Relaxed structures from a DFT study of Mg on Ge's site in GeO2 (P3121)

They can include metastable forms, forms that only their symmetry keeps from distorting, and reference structures, such as a clean host or a free molecule. Many lattices were held, and may come from another functional. Learned potentials proposed many of the starting structures, and made any amorphous part.

A supercell with the defect (41 Ge, 1 Mg and 84 O atoms, charge +2, net moment 4 μB), relaxed in HSE06:
126
Lattice="-2.4936 4.3191 -11.3491 12.4682 -4.3191 0 -9.9746 -8.6383 0" pbc="T T T"
Ge -3.598 -6.269 -11.322
Ge 3.797 -2.055 -11.324
Ge -6.023 -1.986 -11.317
Ge -3.621 2.391 -11.33
Ge 1.376 2.35 -11.347
O -6.805 -0.491 -10.892
O 3.134 -0.518 -10.885
O -9.195 -4.729 -10.84
O -4.218 -4.733 -10.812
O 0.708 -4.688 -10.812
O -1.796 -0.365 -10.788
O 8.238 -0.378 -10.833
O -3.747 -7.324 -9.951
O 1.37 -7.196 -9.986
O 3.712 -3.113 -9.957
O -1.279 -3.025 -10.035
O 1.213 1.293 -9.973
O -6.205 -3.022 -9.938
O -3.797 1.34 -9.95
Ge 2.214 -0.033 -9.475
Ge 4.783 -4.383 -9.438
Ge -10.155 -4.315 -9.45
Ge -5.2 -4.346 -9.42
Ge -0.317 -4.291 -9.367
Ge -2.784 0.041 -9.404
Ge 7.244 -0.002 -9.448
O 6.226 -1.325 -8.971
O -1.24 3.04 -8.953
O 3.756 -5.672 -8.908
O -6.25 -5.628 -8.906
O -1.303 -5.627 -8.922
O -3.785 -1.285 -8.898
O 1.194 -1.337 -8.943
O -1.737 -8.238 -8.072
O -4.191 -3.926 -8.065
O 0.732 -3.911 -8.051
O 5.805 -3.938 -8.11
O 3.237 0.377 -8.127
O -1.767 0.457 -8.056
O -9.221 -3.911 -8.042
Ge -6.132 -6.732 -7.563
Ge 6.381 -2.378 -7.59
Ge -1.141 1.994 -7.554
Ge -1.164 -6.694 -7.533
Ge 3.889 -6.701 -7.513
Ge -3.609 -2.375 -7.546
Ge 1.363 -2.362 -7.546
O 0.498 -6.867 -7.054
O -1.947 -2.582 -7.073
O 3.009 -2.625 -7.066
O -4.498 -6.997 -7.032
O -6.95 -2.641 -6.981
O 8.014 -2.601 -7.046
O 0.485 1.72 -6.991
O 0.506 -10.272 -6.195
O -6.97 -6.092 -6.166
O -2.03 -6.045 -6.169
O 3.012 -6.012 -6.175
O 0.53 -1.701 -6.17
O 5.512 -1.715 -6.231
O -4.437 -1.777 -6.133
Ge -3.669 -6.322 -5.661
Ge 1.353 -6.185 -5.7
Ge -1.123 -1.929 -5.68
Ge 3.871 -1.931 -5.723
Ge 8.844 -1.915 -5.677
Ge -8.612 -6.271 -5.642
Ge 6.382 -6.279 -5.631
O -1.78 -9.025 -5.164
O -4.366 -4.809 -5.158
O 0.732 -4.662 -5.162
O 5.784 -4.712 -5.174
O -1.743 -0.385 -5.18
O 3.203 -0.401 -5.223
O 3.291 -9.029 -5.1
O 1.227 -7.24 -4.305
O -1.291 -2.975 -4.295
O 3.762 -2.955 -4.313
O 8.736 -2.971 -4.29
O -8.692 -7.275 -4.197
O -3.805 -7.348 -4.25
O 6.211 -7.307 -4.218
Ge -2.736 -8.641 -3.761
Ge 2.193 -8.579 -3.837
Ge -5.239 -4.314 -3.752
Ge -0.266 -4.279 -3.78
Ge 9.736 -4.305 -3.808
Ge 4.81 -4.238 -3.819
Ge 2.263 -0.032 -3.812
O 1.163 -9.862 -3.301
O -1.283 -5.595 -3.278
O 3.768 -5.556 -3.315
O 8.711 -5.589 -3.255
O 1.222 -1.285 -3.241
O 6.233 -1.314 -3.23
O -6.312 -5.515 -3.004
O -6.624 -8.312 -2.474
O 10.777 -3.883 -2.453
O -1.702 -8.218 -2.422
O 3.183 -8.128 -2.407
O -4.175 -3.922 -2.437
O 0.732 -3.893 -2.401
O 5.767 -3.919 -2.402
Ge 1.288 -10.949 -1.952
Ge -5.886 -6.861 -1.95
Ge -1.116 -6.666 -1.917
Ge 3.773 -6.516 -1.908
Ge -3.615 -2.364 -1.91
Ge 1.362 -2.363 -1.872
Ge 6.392 -2.382 -1.863
O 3.067 -10.935 -1.547
O -4.276 -7.033 -1.394
O 0.535 -6.88 -1.404
O 3.008 -2.605 -1.372
O 8.042 -2.602 -1.361
O -1.994 -2.575 -1.346
Mg 4.289 -9.24 -1.153
O 5.246 -7.21 -1.187
O 7.867 -6.085 -0.602
O -4.452 -10.397 -0.489
O 0.553 -10.355 -0.507
O -6.761 -6.165 -0.498
O -1.906 -6.021 -0.496
O 2.941 -5.922 -0.522
O 0.512 -1.692 -0.507
Ge 1.297 -6.195 -0.001

A supercell with the defect (41 Ge, 1 Mg and 84 O atoms, charge +2), relaxed in HSE06:
126
Lattice="-2.4936 4.3191 -11.3491 12.4682 -4.3191 0 -9.9746 -8.6383 0" pbc="T T T"
Ge -3.614 -6.283 -11.314
Ge -1.109 -1.959 -11.325
Ge 1.361 2.391 -11.347
O 0.652 -4.797 -10.857
O -6.759 -0.366 -10.856
O -1.705 -0.394 -10.858
O 3.241 -0.391 -10.855
O 8.187 -0.409 -10.91
O -9.259 -4.715 -10.842
O -4.183 -4.721 -10.779
O 3.702 -2.982 -9.976
O -6.263 -2.946 -10.007
O 1.247 1.336 -9.959
O -3.728 1.359 -9.996
O -3.69 -7.276 -9.862
O 1.184 -7.347 -9.937
O -1.267 -2.99 -9.913
Ge -5.286 -4.272 -9.522
Ge -0.239 -4.312 -9.458
Ge 4.723 -4.291 -9.469
Ge 2.254 0.006 -9.481
Ge 7.255 -0.043 -9.492
Ge -2.677 0.079 -9.501
Ge -10.217 -4.322 -9.442
O -6.306 -5.559 -8.975
O 3.699 -5.6 -8.96
O -3.713 -1.245 -8.998
O 1.233 -1.282 -8.931
O 6.208 -1.288 -8.918
O -1.255 3.011 -8.91
O -1.305 -5.534 -8.743
O -1.618 -8.323 -8.164
O -9.185 -3.9 -8.102
O 0.803 -3.93 -8.123
O 5.728 -3.905 -8.095
O -4.3 -3.816 -8.088
O -1.727 0.408 -8.081
O 3.298 0.425 -8.128
Ge -0.877 -6.86 -7.676
Ge 3.867 -6.666 -7.597
Ge -6.188 -6.643 -7.623
Ge 1.37 -2.378 -7.587
Ge 6.342 -2.373 -7.554
Ge -3.71 -2.202 -7.59
Ge -1.106 1.946 -7.539
O -4.409 -6.628 -7.204
O 0.721 -7.03 -7.088
O -6.948 -2.557 -7.088
O 2.986 -2.607 -7.019
O 7.987 -2.604 -7.047
O 0.542 1.717 -7.035
O -2.238 -2.9 -6.866
Mg -3.191 -4.917 -6.824
O 0.382 -1.775 -6.283
O 0.514 -10.375 -6.172
O -1.797 -6.224 -6.218
O -6.935 -6.039 -6.189
O 3.079 -6.018 -6.175
O 5.489 -1.708 -6.189
O -4.542 -1.606 -6.204
Ge -8.591 -6.271 -5.654
Ge 1.455 -6.309 -5.653
Ge 6.282 -6.195 -5.683
Ge -1.194 -2.059 -5.653
Ge 8.837 -1.952 -5.673
Ge 3.852 -1.943 -5.659
O -1.757 -9.038 -5.164
O 0.641 -4.826 -5.24
O -1.859 -0.521 -5.223
O 3.217 -0.398 -5.185
O 3.263 -9.051 -5.145
O -4.255 -4.675 -5.126
O 5.688 -4.684 -5.116
O -6.27 -3.029 -4.372
O -8.737 -7.324 -4.281
O -3.737 -7.297 -4.331
O 1.272 -7.343 -4.275
O -1.276 -3.113 -4.283
O 3.686 -2.983 -4.269
O 8.697 -3.016 -4.301
Ge -2.715 -8.654 -3.761
Ge 2.28 -8.666 -3.754
Ge -0.205 -4.386 -3.767
Ge 9.694 -4.348 -3.812
Ge 2.249 -0.009 -3.789
Ge -5.302 -4.288 -3.697
Ge 4.699 -4.285 -3.73
O -6.284 -5.632 -3.265
O 8.672 -5.65 -3.275
O 1.231 -1.327 -3.298
O 6.241 -1.326 -3.254
O 1.23 -9.949 -3.242
O -1.228 -5.676 -3.241
O 3.695 -5.616 -3.239
O 0.833 -3.944 -2.452
O 10.724 -3.944 -2.467
O -6.723 -8.248 -2.419
O -1.76 -8.248 -2.363
O 3.287 -8.249 -2.397
O -4.267 -3.904 -2.373
O 5.709 -3.897 -2.368
Ge 1.352 -11.054 -1.9
Ge -6.153 -6.703 -1.881
Ge -1.108 -6.717 -1.857
Ge 3.868 -6.697 -1.879
Ge -3.627 -2.356 -1.878
Ge 1.397 -2.383 -1.922
Ge 6.344 -2.365 -1.856
O 2.988 -11.316 -1.371
O -4.482 -6.875 -1.423
O 5.528 -6.908 -1.4
O -1.981 -2.627 -1.403
O 3.028 -2.606 -1.373
O 0.523 -6.968 -1.321
O 7.97 -2.639 -1.297
O 0.524 -1.728 -0.561
O 0.516 -10.416 -0.501
O -4.476 -10.301 -0.503
O -7.005 -6.062 -0.506
O 3.035 -6.089 -0.474
O -1.978 -6.023 -0.514
O 8.008 -6.018 -0.5
Ge -1.119 -1.939 -0.058
Ge 3.82 -10.642 -0.001
Ge 6.356 -6.252 -0.011
Ge -3.637 -6.205 -0.049
